First-principles data

Formula & Symmetry & System & Method & Remark & Result \\
\hline
Rb2NaSbO4 & I-4 & - & DFT (PBEsol) & doubtful & directionally averaged hole effective mass (harmonic mean) 7.470 mₑ \\
La3Y2LuO9 & P3m1 & -1.5% biaxial strain in the (10-10) plane & DFT (PBEsol) & - & energy difference ΔE with respect to the unstrained lattice 2.239 meV/atom; average in-plane normal stress (+ tensile, − compressive) -1.553 GPa \\
rhombohedral Cd₂Zn₃Se₃Te₂ & R3m & - & SevenNet-0 (machine-learned potential) & - & B0 44 GPa \\
tetragonal CaPbTe₂ & P4/mmm & - & MACE-MPA-0 (machine-learned potential) & - & mean atomic volume 34 Å^3/atom \\